Computed values

formula	system	functional	remark	E<sub>rel</sub> (rutile reference) [meV per formula unit]
TiO<sub>2</sub>:Bi (α-PbO<sub>2</sub> structure, 2 Bi_Ti and 1 V_O in the 16-f.u. cell)	lowest arrangement found, stress-free	HSE06 on r2SCAN+rVV10 geometries	the same calculation in r2SCAN+rVV10 missed its lab check; the rutile cell can't hold a distortion that may lower it; the α-PbO2-type cell is partly reconstructed; these methods wrongly put other TiO2 phases below rutile; the α-PbO2-type cell's phonons weren't tested	-67.7